Calculated properties

[hybrid DFT (HSE06)] HgMnCl4 in R-3m: calculated energy band gap = 3.4 eV
[GW (G₀W₀@r²SCAN)] thortveitite-type In2Ge2O7 in C2/m, start: r²SCAN: calculated energy band gap = 4.6 eV [experiment: band gap = 4.43 eV]
[hybrid DFT (HSE06)] HfMgO₃ in R-3, #148: calculated energy band gap = 6.8 eV
[hybrid DFT (HSE06)] FeBe₂₆Se₂₇ in F-43m, #216: calculated energy band gap = 3.0 eV
[hybrid DFT (HSE06)] (C₅H₉N₄)(CH₃O₃S)·H₂O in P-1, #2: calculated energy band gap = 4.6 eV
[DFT (r2SCAN)] Zr₇PbO₁₆ in P1, #1: calculated energy band gap = 2.8 eV
[G0W0 with spin-orbit coupling] Mg2Si2As3P in C2: calculated energy band gap = 2.1 eV
[G0W0 with spin-orbit coupling] SrSI in C2/m: calculated energy band gap = 4.7 eV
[hybrid DFT (HSE06)] BaHgGeTe4 in Ama2: calculated energy band gap = 1.1 eV
[DD-r²SCANH with spin-orbit coupling] scheelite-type ZnCaF₄: calculated energy band gap = 11.2 eV
[DD-RSH-CAM with spin-orbit coupling] In₂TeSe₄ in I4/m, #87: calculated energy band gap = 2.2 eV
[hybrid DFT (HSE06)] NiSb2O4 in P42/mbc: calculated energy band gap = 3.0 eV
[hybrid DFT (HSE06)] IrBi₁₇Y₆O₃₆ in P1, #1: calculated energy band gap = 2.3 eV
[DFT (r2SCAN)] GaBeIr₂ in Fm-3m, #225: calculated energy band gap = 0.0 eV
[DD-r²SCANH with spin-orbit coupling] ZnCaSi₂P₄ in I-4, #82: calculated energy band gap = 1.9 eV
[DFT (r2SCAN)] PdMgEr in P-62m, #189 (remark: 4f levels left out): calculated energy band gap = 0.0 eV